Calculated properties

reactant complex (RC) of the protolysis NiCl$_2$(g) + HI(g) → NiClI(g) + HCl(g), spin triplet | ωB97X-D3(BJ) | Ni–Cl distance (bond broken in the reaction): 2.12 angstrom | MBO of the Ni–Cl bond that breaks in the reaction: 1.01 | H–I distance (bond broken in the reaction): 1.61 angstrom | MBO of the H–I bond that breaks in the reaction: 0.96 | nickel–iodine distance for the bond that the reaction forms: 2.63 angstrom | Ni-I MBO (bond formed on reaction): 0.52
bare Ru(0001), band of the antisymmetric C-H stretch of CH3 bonded to N (the 3rd highest in wavenumber of 3 such; one mode per cell) at the reacting site after the step Ta(NMe2)5 → Ta(NMe2)4* + NMe2*, 1.0 nm² cell | rev-vdW-DF2 (remark: the product may have lower forms) | average length of the stretching bonds: 1.114 angstrom
monoclinic HfO2 in P21/c, W on Hf's site next to a vacancy of O, charge -1, spin 3/2, on the O site with 3 Hf at a mean 2.08 Å, about C1 symmetry, nucleus: Hf with 6 O at 2.04 to 2.25 Å, 2.95 Å from the atom with the most spin | DD-PBE0 on HSE06 geometries | local spin population from Voronoi analysis: 0.052 electrons
interstitial oxygen near the interface between amorphous Al$_2$O$_3$ and bixbyite In$_2$O$_3$(001), 2.7 Å into the amorphous Al2O3 from interface 2, bonded to 1 Al + 1 In + 1 O at charge +2, bonded to 3 Al at charge -2, Fermi level at the VBM of bixbyite In2O3, against O2 molecules | HISS (remark: one site in one model; the defect moves or rebonds away from this site; its depth differs with its charge; not checked against measurements) | E$_f$ (q = -1): 4.20 eV
one Cd atom on suspended single-layer 1H-TaS$_2$ with one O substituting for S on the upper side, at the top of the penetration barrier | rev-vdW-DF2 | atom height above the monolayer mid-plane: 2.17 angstrom | net Bader charge of Cd: 0.93 e | Hirshfeld magnetic moment of Cd: 0.00 μB | M$_{tot}$: 0.0 μB | distance of closest approach between Cd and O atoms: 2.09 angstrom | distance of closest approach between Cd and S atoms: 2.53 angstrom
gas-phase ligand exchange via proton transfer TaBr$_5$ + (CH$_3$)$_3$CNH$_2$ → Ta((CH$_3$)$_3$CNH)Br$_4$ + HBr | transition-state theory with Eckart tunneling on PW6B95-D3(BJ)//ωB97X-D3(BJ) (remark: the same calculation in ωB97M-V missed its lab check on rates) | log10 rate constant (cm3 molecule-1 s-1, 100 °C, high-P limit): -20.2 | log10 rate constant (cm3 molecule-1 s-1, 200 °C, high-P limit): -19.2 | log10 rate constant (cm3 molecule-1 s-1, 300 °C, high-P limit): -18.6 | log10 rate constant (cm3 molecule-1 s-1, 400 °C, high-P limit): -18.1
wurtzite GaN co-doped with Sr (4.17% of cation sites) and Ge (4.17% of cation sites), single-domain, fully relaxed Ga$_{44}$Sr$_2$Ge$_2$N$_{48}$ supercell, one special quasi-random structure | DFT (r2SCAN) (remark: the same calculation in r2SCAN+rVV10 missed its lab check) | piezoelectric charge constant d33: 2.7 pm/V | piezoelectric charge constant d31: -1.4 pm/V | piezoelectric charge constant d15: -3.4 pm/V | d33,f (clamped film, along c): 1.96 pm/V
(101)-oriented α-cristobalite SiO$_2$ with a single-silanol surface concentration of 4.9 × 10¹⁴ cm⁻², surface O atom (bonded to H and Si, and to Ni of the adsorbate; donating an H bond to O; 0.1 Å below the adsorbate-free surface's top heavy atom) beside the adsorbed product of the step O-Ni(acac)* + N2H4 → O-Ni(NHNH2)* + Hacac (earlier: Ni(acac)2 binds at O-H and loses acac as Hacac), adsorbate coverage of 0.61 per nm² | r²SCAN on r²SCAN+rVV10 geometries (remark: the product may have lower forms) | net Bader charge of the oxygen atom in the ground state: -1.45 e | O Bader charge (core-hole state, incl. hole charge): -0.91 e
C in Fd-3m, cubic, Mg–Si defect pair (Mg$_{\mathrm{C}}$–Si$_{\mathrm{C}}$), +1 charge state, S = 1/2, symmetry close to Cs | DD-PBE0 on HSE06 geometries (remark: probably depends on the cell's size) | sum of C atomic spin populations: 0.98 electrons | sum of Mg atomic spin populations: 0.02 electrons | sum of Si atomic spin populations: 0.00 electrons
amorphous InGaO_x (In/Ga = 1/5), O atom (bonded to 3 Ga; 2.56 Å from the defect) at an O vacancy holding one H (charge -1; as H on metal; the missing O was bonded to 1 In and 2 Ga; nearest metals Ga at 1.6 Å, Ga at 2.0 Å, In at 2.2 Å, Ga at 3.3 Å and Ga at 3.3 Å) | DFT (r2SCAN) (remark: such values missed their lab check; a learned potential made the glass; metals trap two of the electrons, and in HSE06 such forms are almost never as stable as charge +1) | C_Q(¹⁷O): 4.89 MHz | quadrupolar asymmetry parameter η$_Q$: 0.29
F⁻-induced Zr–O bond scission in the ZrO$_2$ model cluster Zr(OH)$_3$-OZr(OH)$_3$ in water, no explicit water beyond the model, etchant concentration 1 mol·L⁻¹, initial binding of the new group at the metal | r²SCAN-D4/SMD//B3LYP-D4 (remark: this method missed its lab check; the change with temperature is unreliable; the metal has fewer neighbors than in many solids, so may react far more easily than its film; the metal may hold too few waters; with so few waters the barrier may be far off; ωB97M-V's barriers on metals are below measured ones; forms with a further bridge, which can be much lower, were left out) | per-bond log10 TST rate (rate in s⁻¹) for 1 M etchant at T = 80 °C: -0.3
Ge, Au at a substitutional site (Au$_{\mathrm{Ge}}$), at the measured lattice, charge 0, spin 1/2, about Cs symmetry, nucleus: Ge with 4 Ge at 2.44 to 2.45 Å, 2.44 Å from the atom with the most spin, mean of 2 alike | hybrid DFT (HSE06) (remark: sensitive to the k-mesh; rough, as it's sensitive to the k-mesh; the isotropic part lacks core polarization) | isotropic ⁷³Ge hyperfine constant: -6.22 MHz | ⁷³Ge anisotropic hf coupling A$_{aniso}$ (A∥ = A$_{iso}$ + 2A_aniso): -2.38 MHz
the reaction Si3H8* → SiH3SiH2SiH2* + H* on Ni-terminated δ-Ni2Si(100) (axes b < a < c) precovered with 13.4 Si per nm², 1.05 nm² cell | rev-vdW-DF2 (remark: this method missed its lab check on clean surfaces' barriers; the surface itself rearranges; it binds differently on the clean surface) | transition-state energy relative to that on the clean surface, both referenced to the gas phase: 3.43 eV
amorphous InGaZnO$_4$ surface with 6.9 OH groups per nm², band of the symmetric N-C stretch of CH2 bonded to C and N (mixed with the N-Si stretch of SiH2 bonded to N and O; rock of CH3 bonded to C; the lower in wavenumber of 2 such; one mode per cell) at the reacting site before the step O-H* + O-SiH2(NEt2)* → (O)2SiH2* + HNEt2 (earlier: SiH2(NEt2)2 binds at O-H and loses NEt2 as HNEt2), A$_{cell}$ = 1.2 nm² | DFT-PBEsol (remark: such values missed their lab check in r2SCAN+rVV10; one small patch, and a learned potential made the glass) | ω$_{harm}$: 645 1/cm
N at the O site near the SiO$_2$-on-Al$_{0.25}$Ga$_{0.75}$N polar-face interfaces, 5.5 Å into the amorphous SiO2 from interface 2, the N face, (000-1), of Al0.25Ga0.75N against SiO2, at a site bonded to 2 Si, Fermi level at the VBM of Al0.25Ga0.75N, against N2 molecules and O2 molecules | DFT (r2SCAN) (remark: one site in one model; not converged with the cell's size; not checked against measurements) | E$_f$ (q = +2): 2.96 eV
F⁻-mediated scission of the Si-Si σ bond in SiH$_3$-SiH$_3$ in water (cluster model of silicon), 2 additional explicit H₂O, etchant at 1 mol L⁻¹, associative reaction path | ωB97M-V/C-PCM//B3LYP-D4 (remark: this method missed its lab check; the change with temperature is unreliable; rough, as its top isn't a saddle) | per-bond log10 TST rate (rate in s⁻¹) for 1 M etchant at T = 80 °C: 1.8
Ca-doped, O-deficient tetragonal HfO$_2$ (P42/nmc) with Ca on 6.25% of cation sites and compensating vacancies on 3.12% of O sites, in-plane cell vectors of the polar phase's (001) plane scaled by 0% biaxial strain, own orientation of lowest energy, one special quasi-random Hf$_{30}$Ca$_2$O$_{62}$ cell | HSE06 on r²SCAN+rVV10 geometries (remark: not checked against measurements; the tetragonal cell is distorted, and is tetragonal only on average) | top of the occupied states relative to that of the polar orthorhombic Pca2_1 film, anion-aligned: 0.02 eV | ΔE$_{CBM}$ vs polar Pca21 film (anion alignment): 0.66 eV
P42/nmc tetragonal HfO$_2$ containing 3.12% yttrium and 3.12% vanadium on the metal sites, σ = 0, single SQS configuration, Hf$_{30}$YVO$_{64}$ | DFT (LDA) (remark: the same calculation in r2SCAN+rVV10 missed its lab check; the tetragonal cell is distorted, and is tetragonal only on average) | relative energy with respect to the ferroelectric Pca2_1 phase: 30.7 meV per formula unit
reactant complex of the gas-phase abstraction Ru(cymene)(tmm) + F → Ru(cyclo[C(C(CH3)2)CHCHC(CH3)CHCH])(tmm) + HF, doublet; cymene: p-cymene, tmm: trimethylenemethane | PBE0-D3(BJ)//ωB97X-D3(BJ) (remark: not checked against measurements) | enthalpy change from the free reactants at 298 K: -205.4 kJ/mol
Si, Ce at a substitutional site (Ce$_{\mathrm{Si}}$) | DD-RSH-CAM (remark: not converged with the cell's size; a charge may not be stable; not checked against measurements) | full width at half maximum of the emission band at 300 K for hole capture at charge 0: 0.23 eV
a-InGaZnO (In:Ga:Zn = 4:1:1), In atom (neighbours O at 2.06, 2.10, 2.14, 2.19 and 2.45 Å; nearest metal In at 3.09 Å; 2.26 Å from the defect) at an O vacancy (charge +2; the missing O was bonded to 3 In; nearest metals In at 2.3 Å, In at 2.5 Å, In at 2.8 Å, In at 3.0 Å and In at 3.1 Å) | DFT (r2SCAN) (remark: not checked against measurements; a learned potential made the glass; without the cell's charged background, about 0.2 eV higher per unit of positive charge; with the core hole its sign may differ) | initial-state In 1s binding energy relative to the average for indium in the defect-free film: 0.75 eV | initial-state In 1s core-level binding energy shift relative to the same atom in the defect-free structure: 0.70 eV
clean GaAs(110) surface, C atom (bonded to O, and to Ga of the surface) of intact adsorbed CO, adsorbate coverage of 0.74 per nm² | PBEsol ΔSCF on r²SCAN+rVV10 geometries (remark: its lab check passed, but had no case like this; less sure, as electrons probably drifted into a level that the hole pulls down) | binding energy E$_b$ of the carbon 1s level with respect to the vacuum level of the surface without adsorbates (calibrated to one measured line): 292.01 eV
Cr segregant at the Ta-terminated Mo(110)/WC-type TaN(0001) coincidence interface, one impurity atom per 1.05 nm², near-coincidence match of 15:14 surface cells, in-plane rotation 0.4°, misfit accommodated by straining TaN 1.4% and -0.7% | DFT (r2SCAN) (remark: not checked against measurements; an idealized interface, with no sites tried inside the TaN; the host has moments that may be an artifact) | ΔE$_{seg}$^s, bulk Mo substitutional site → TaN fracture surface (negative if segregation is favored): -0.43 eV
gaseous IrCp(CNMe), name: (cyclopentadienyl)(methyl isocyanide)iridium | binary-encounter-Bethe (BEB) theory on G0W0 levels//ωB97X-D3(BJ) (remark: not checked against measurements; a ground state's spin is unsure) | peak value of the total electron ionisation cross-section Q$_{ion}$: 28.7 Å² | electron energy at the peak of the ionisation cross section: 68 eV